According to transition-state theory on optB88-vdW//r2SCAN+rVV10, HfCl4 adsorbed on a full inhibitor layer of thiophene (bound by thiophene → C4H4S*; 2.7 per nm²) on bare W(110) (1.48 nm² cell, gas at 10 Pa) (remark: not checked against measurements; with estimated vibrations) has a log10 of the equilibrium fractional coverage by the intact molecule at 250 °C, ignoring reactions of -6.6.
According to transition-state theory on optB88-vdW//r2SCAN+rVV10, (cyclopentadienyl)trimethoxohafnium adsorbed on a full inhibitor layer of aniline (bound by aniline → C6H6N* + ½ H2; 1.9 per nm²) on clean Ru(0001) (A = 1.57 nm², P = 10 Pa) (remark: not checked against measurements; with estimated vibrations) has a log10 of the equilibrium fractional coverage by the intact molecule at 250 °C, ignoring reactions of -8.0.